Simulation summary

Task: estimate the PBE result for GeSi7 (P-43m).
Answer: lattice constant a 5.501 Å